First-principles data

With PBEsol, we obtain for Au2ZnSb [R3m] an enthalpy of formation of -0.05 eV/atom.

Calculations on tetragonal Ga<sub>2</sub>Al<sub>4</sub>P<sub>3</sub>Bi<sub>3</sub> [P-4m2, no. 115] with SOGGA yield an enthalpy of formation of -0.04 eV/atom.

Calculations on rhombohedral HgMg<sub>5</sub>S<sub>4</sub>Te<sub>2</sub> [R3, no. 146] with PET-MAD-S 1.6+D3(BJ) (machine-learned potential) yield an enthalpy of formation of -1.23 eV/atom.

Calculations on tetragonal SrCuO<sub>2</sub> with BLYP yield an enthalpy of formation of -1.93 eV/atom.

Calculations on tetragonal BaMg<sub>2</sub>Cu<sub>2</sub> [I4/mmm, no. 139] with rev-vdW-DF2 (remark: doubtful: it includes the strain energy of another functional's geometry) yield an enthalpy of formation of -0.07 eV/atom.

With LDA, we obtain for InGaSb2 [P4/nmm] (remark: doubtful: it includes the strain energy of another functional's geometry) an enthalpy of formation of 0.04 eV/atom.

With PBEsol, we obtain for NaLi2WO3F3 [R3] an enthalpy of formation of -2.58 eV/atom.

Calculations on tetragonal Ga<sub>2</sub>Te<sub>5</sub> (digallium pentatelluride) [I4/m, no. 87] with PBEsol+D3(BJ)-ATM yield an enthalpy of formation of -0.19 eV/atom.

Calculations on PbMgSSe [C2/m] with PBEsol yield an enthalpy of formation of -0.84 eV/atom.

Calculations on rhombohedral SrAg<sub>2</sub>Se<sub>2</sub> [R-3m, no. 166] with N12 yield an enthalpy of formation of -0.68 eV/atom.

With LDA, we obtain for tetragonal CaY<sub>2</sub>Pt<sub>2</sub>Au [I4mm, no. 107] an enthalpy of formation of -1.03 eV/atom.

With BEEF-vdW, we obtain for tetragonal MgZn<sub>2</sub>SSe<sub>2</sub> [I-4m2, no. 119] an enthalpy of formation of -0.94 eV/atom.

Calculations on tetragonal Cd<sub>4</sub>BeS<sub>5</sub> [I-4m2, no. 119] with SevenNet-l3i5 (machine-learned potential) yield an enthalpy of formation of -0.67 eV/atom.

With SevenNet-l3i5 (machine-learned potential), we obtain for tetragonal La<sub>3</sub>LuCu<sub>4</sub>O<sub>4</sub> [I4mm, no. 107] an enthalpy of formation of -1.78 eV/atom.

With PET-OMat-S (machine-learned potential), we obtain for monoclinic Na<sub>2</sub>Al<sub>2</sub>P<sub>2</sub>S [C2/m, no. 12] an enthalpy of formation of -0.75 eV/atom.

With PET-OMat-S+D3(BJ) (machine-learned potential), we obtain for hexagonal Cd<sub>6</sub>SeS<sub>5</sub> [P-62m, no. 189] an enthalpy of formation of -0.56 eV/atom.